Calculated properties

At the r2SCAN meta-GGA level, uranyl dichloride (Pnma) shows an electric field gradient Vzz at U of 67.5 ×10²¹ V/m², a η of the EFG at U of 0.04, an electric field gradient Vzz at Cl of -7.67 ×10²¹ V/m², a η of the EFG at Cl of 0.73, an abs(CQ) for Cl of 15.1 MHz and a max. NQR freq. (Cl) of 8.21 MHz.

At the r2SCAN meta-GGA level, Ti₄AuSnC₂ (P6̄m2) shows a Fermi-level density of states g(EF) in the presence of SOC of 0.60 per eV per atom.

At the r2SCAN meta-GGA level, ScPt₅P (P4/mmm) shows an elastic tensor component C11 of 316 GPa, an elastic tensor component C12 of 213 GPa, an elastic tensor component C13 of 151 GPa, an elastic tensor component C33 of 366 GPa, an elastic tensor component C44 of 60.8 GPa and an elastic tensor component C66 of 135 GPa.

According to r2SCAN meta-GGA, PrMn₆Sn₆ (Immm) has a total spin magnetization (SOC included, 4f moments excluded) of 2.28 μB per formula unit.